Simulation summary

CuP15 [P-1, No. 2] by r2SCAN+rVV10 -> bulk-to-shear modulus ratio 1.20, longitudinal acoustic velocity 4.74 km/s, shear-wave speed cs 2.98 km/s, vm 3.28 km/s, characteristic Debye temperature Θ 362 K, minimal lattice thermal conductivity (k_min) 0.82 W/m-K
YFePd6 [P4/mmm, No. 123] by r2SCAN (remark: metallic, and in good metals electrons carry most of the heat) -> bulk-to-shear modulus ratio 2.80, longitudinal acoustic velocity 4.74 km/s, shear-wave speed cs 2.33 km/s, vm 2.61 km/s, characteristic Debye temperature Θ 310 K, minimal lattice thermal conductivity (k_min) 0.83 W/m-K
C16H20Mo6N6O22Zn [P-1, No. 2] by r2SCAN+rVV10 -> bulk-to-shear modulus ratio 2.04, longitudinal acoustic velocity 4.35 km/s, shear-wave speed cs 2.37 km/s, vm 2.65 km/s, characteristic Debye temperature Θ 362 K, minimal lattice thermal conductivity (k_min) 1.1 W/m-K
Ba3Ni2Sb4 [C2/m] by r2SCAN+rVV10 (remark: metallic, and in good metals electrons carry most of the heat) -> bulk-to-shear modulus ratio 1.68, longitudinal acoustic velocity 3.26 km/s, shear-wave speed cs 1.88 km/s, vm 2.08 km/s, characteristic Debye temperature Θ 196 K, minimal lattice thermal conductivity (k_min) 0.39 W/m-K
Ca4Pt7Ge6 [Im-3m, No. 229] by r2SCAN (remark: metallic, and in good metals electrons carry most of the heat) -> bulk-to-shear modulus ratio 1.78, longitudinal acoustic velocity 4.30 km/s, shear-wave speed cs 2.44 km/s, vm 2.71 km/s, characteristic Debye temperature Θ 308 K, minimal lattice thermal conductivity (k_min) 0.75 W/m-K
ScNiRuGa [F-43m, No. 216] by r2SCAN (remark: metallic, and in good metals electrons carry most of the heat) -> bulk-to-shear modulus ratio 2.14, longitudinal acoustic velocity 5.80 km/s, shear-wave speed cs 3.11 km/s, vm 3.48 km/s, characteristic Debye temperature Θ 428 K, minimal lattice thermal conductivity (k_min) 1.1 W/m-K
Sr5Bi3O12 [P-1, No. 2] by r2SCAN (remark: metallic, and in good metals electrons carry most of the heat) -> bulk-to-shear modulus ratio 2.07, longitudinal acoustic velocity 5.22 km/s, shear-wave speed cs 2.83 km/s, vm 3.16 km/s, characteristic Debye temperature Θ 378 K, minimal lattice thermal conductivity (k_min) 0.98 W/m-K
Sc4Pd5Ag [P4/mmm, No. 123] by r2SCAN (remark: metallic, and in good metals electrons carry most of the heat) -> bulk-to-shear modulus ratio 4.39, longitudinal acoustic velocity 4.45 km/s, shear-wave speed cs 1.86 km/s, vm 2.10 km/s, characteristic Debye temperature Θ 241 K, minimal lattice thermal conductivity (k_min) 0.68 W/m-K
Ni4AlGe3 [Cm, No. 8] by r2SCAN (remark: metallic, and in good metals electrons carry most of the heat) -> bulk-to-shear modulus ratio 2.17, longitudinal acoustic velocity 5.76 km/s, shear-wave speed cs 3.08 km/s, vm 3.44 km/s, characteristic Debye temperature Θ 434 K, minimal lattice thermal conductivity (k_min) 1.2 W/m-K
V5B2P [I4/mcm, No. 140] by r2SCAN (remark: metallic, and in good metals electrons carry most of the heat) -> bulk-to-shear modulus ratio 1.24, longitudinal acoustic velocity 9.43 km/s, shear-wave speed cs 5.88 km/s, vm 6.48 km/s, characteristic Debye temperature Θ 874 K, minimal lattice thermal conductivity (k_min) 2.4 W/m-K
Ca2GeTe3 [Immm, No. 71] by r2SCAN+rVV10 -> bulk-to-shear modulus ratio 1.55, longitudinal acoustic velocity 4.14 km/s, shear-wave speed cs 2.44 km/s, vm 2.70 km/s, characteristic Debye temperature Θ 258 K, minimal lattice thermal conductivity (k_min) 0.52 W/m-K
Sr2AgBiS4 [P2/m, No. 10] by r2SCAN+rVV10 -> bulk-to-shear modulus ratio 2.25, longitudinal acoustic velocity 4.34 km/s, shear-wave speed cs 2.29 km/s, vm 2.56 km/s, characteristic Debye temperature Θ 262 K, minimal lattice thermal conductivity (k_min) 0.59 W/m-K
HfZr2NiIr2Al3 [Amm2, No. 38] by r2SCAN (remark: metallic, and in good metals electrons carry most of the heat) -> bulk-to-shear modulus ratio 2.45, longitudinal acoustic velocity 5.18 km/s, shear-wave speed cs 2.66 km/s, vm 2.98 km/s, characteristic Debye temperature Θ 347 K, minimal lattice thermal conductivity (k_min) 0.89 W/m-K
Sr2MgAu4Ge3 [P-4m2, No. 115] by r2SCAN (remark: metallic, and in good metals electrons carry most of the heat) -> bulk-to-shear modulus ratio 2.62, longitudinal acoustic velocity 3.51 km/s, shear-wave speed cs 1.77 km/s, vm 1.98 km/s, characteristic Debye temperature Θ 212 K, minimal lattice thermal conductivity (k_min) 0.50 W/m-K
La2Y3Ni2 [C2/m, No. 12] by r2SCAN (remark: metallic, and in good metals electrons carry most of the heat) -> bulk-to-shear modulus ratio 2.04, longitudinal acoustic velocity 3.42 km/s, shear-wave speed cs 1.86 km/s, vm 2.08 km/s, characteristic Debye temperature Θ 206 K, minimal lattice thermal conductivity (k_min) 0.44 W/m-K
GeAs4Se7 [P-3m1, No. 164] by r2SCAN+rVV10 -> bulk-to-shear modulus ratio 1.52, longitudinal acoustic velocity 3.75 km/s, shear-wave speed cs 2.22 km/s, vm 2.46 km/s, characteristic Debye temperature Θ 258 K, minimal lattice thermal conductivity (k_min) 0.57 W/m-K
ScNi3Si2 [P6/mmm] by r2SCAN (remark: metallic, and in good metals electrons carry most of the heat) -> bulk-to-shear modulus ratio 1.75, longitudinal acoustic velocity 7.23 km/s, shear-wave speed cs 4.12 km/s, vm 4.58 km/s, characteristic Debye temperature Θ 582 K, minimal lattice thermal conductivity (k_min) 1.6 W/m-K
NiIrIn2 [P4/mmm] by r2SCAN (remark: metallic, and in good metals electrons carry most of the heat) -> bulk-to-shear modulus ratio 2.87, longitudinal acoustic velocity 4.37 km/s, shear-wave speed cs 2.13 km/s, vm 2.40 km/s, characteristic Debye temperature Θ 283 K, minimal lattice thermal conductivity (k_min) 0.76 W/m-K
Pb2Bi2Te5 [P-3m1, No. 164] by r2SCAN+rVV10 -> bulk-to-shear modulus ratio 2.00, longitudinal acoustic velocity 2.52 km/s, shear-wave speed cs 1.38 km/s, vm 1.54 km/s, characteristic Debye temperature Θ 139 K, minimal lattice thermal conductivity (k_min) 0.27 W/m-K
ScHfFeCo [F-43m, No. 216] by r2SCAN (remark: metallic, and in good metals electrons carry most of the heat) -> bulk-to-shear modulus ratio 1.62, longitudinal acoustic velocity 4.97 km/s, shear-wave speed cs 2.89 km/s, vm 3.21 km/s, characteristic Debye temperature Θ 384 K, minimal lattice thermal conductivity (k_min) 0.97 W/m-K
HfRh4 [I4/m, No. 87] by r2SCAN (remark: metallic, and in good metals electrons carry most of the heat) -> bulk-to-shear modulus ratio 2.17, longitudinal acoustic velocity 5.41 km/s, shear-wave speed cs 2.89 km/s, vm 3.23 km/s, characteristic Debye temperature Θ 391 K, minimal lattice thermal conductivity (k_min) 1.0 W/m-K
Nb4Ru5Zn [P4/mmm] by r2SCAN (remark: metallic, and in good metals electrons carry most of the heat) -> bulk-to-shear modulus ratio 4.20, longitudinal acoustic velocity 5.46 km/s, shear-wave speed cs 2.32 km/s, vm 2.63 km/s, characteristic Debye temperature Θ 315 K, minimal lattice thermal conductivity (k_min) 0.91 W/m-K
Ta3MoSeS7 [R3m, No. 160] by r2SCAN+rVV10 (remark: metallic, and in good metals electrons carry most of the heat) -> bulk-to-shear modulus ratio 1.62, longitudinal acoustic velocity 3.85 km/s, shear-wave speed cs 2.24 km/s, vm 2.49 km/s, characteristic Debye temperature Θ 275 K, minimal lattice thermal conductivity (k_min) 0.64 W/m-K
MnSnO3 [R3c] by r2SCAN+U -> bulk-to-shear modulus ratio 2.21, longitudinal acoustic velocity 6.81 km/s, shear-wave speed cs 3.61 km/s, vm 4.04 km/s, characteristic Debye temperature Θ 528 K, minimal lattice thermal conductivity (k_min) 1.5 W/m-K